First-principles data

According to r2SCAN, an unsupported Ø 0.63 nm nanowire with [100] axial orientation, made of Pt₂Si (diplatinum silicide) (space group I4/mmm) (Pt₅Si₃ per period, 8 atoms in total) (remark: not checked against measurements; partly reconstructed from the ideal cut) has a formation energy per atom relative to the bulk compound at 0 K (chemical potential of excess atoms taken from silicon in the diamond structure) of 1.031 eV atom⁻¹ and a surface energy per nominal area at 0 K (excess atoms referenced to diamond-cubic Si) of 1.69 J/m².

At the rev-vdW-DF2 level, Co(CO)₄ adsorbed on the H-precovered (12.8 nm⁻²), Co/Si-terminated CoSi(100) surface (1.17 nm² surface supercell) (remark: the layer rearranges into a higher form than its reference, and a lower one may exist; it may split as it lands) shows a shortest bond from adsorbate Co to surface Co of 2.62 Å, a closest Co(ads)–Si(surf) contact of 2.65 Å, a closest C(ads)–Co(surf) contact of 1.81 Å, a closest C(ads)–Si(surf) contact of 2.36 Å, a closest O(ads)–Si(surf) contact of 1.83 Å and a d_max(Co-C) within the adsorbate of 1.82 Å.

At the r2SCAN level, interstitial O near the a-HfO₂/a-In₂O₃ interface (d = 1.4 Å from interface 1 (a-In₂O₃ side), In_2O_1 neighbour shell at q = +2, In_4 at q = -2, EF = EV of a-In₂O₃, O₂ molecule reservoir) (remark: one site in one model; not converged with the cell's size; not checked against measurements) shows a formation energy, charge state -1 of 1.89 eV and a formation energy, charge state -2 of 2.41 eV.

According to HSE06, an N vacancy near the SiO₂/GaN interface, polar faces of GaN (3.2 Å into GaN from interface 2, N-face GaN (0001̄) / SiO₂, 4-fold Ga coordination) (remark: one site in one model; this method missed its lab check; includes rebonding) has a configuration-coordinate difference ΔQ between the +1 and -1 charge states of 9.2 amu^½ Å.